Simulation summary

With PBE0-D3(BJ)//ωB97X-D3(BJ), we obtain for the gas-phase dissociative electron attachment e⁻ + Se(iPr)2 → Se(iPr)⁻ + iPr (remark: not checked against measurements) a 0 K thermochemical threshold energy of 0.67 eV.
With PBE0-D3(BJ)//ωB97X-D3(BJ), we obtain for the polar dissociation of an isolated SiHF$_{2}$Br molecule to SiHFBr⁺ and F⁻ by electron impact (remark: not checked against measurements) a 0 K thermochemical threshold energy of 11.29 eV.
Calculations on dissociative electron capture by gaseous MoOCl$_{4}$ to give MoOCl$_{3}$ + Cl⁻ with r2SCAN-D4//ωB97X-D3(BJ) (remark: not checked against measurements) yield a 0 K thermochemical threshold energy of -1.24 eV.
With PBE0-D3(BJ)//ωB97X-D3(BJ), we obtain for dissociative electron capture by gaseous CF$_{3}$COF to give CF$_{2}$CFO⁻ and atomic fluorine (parent molecule: trifluoroacetyl fluoride) (remark: not checked against measurements) a 0 K thermochemical threshold energy of 2.82 eV.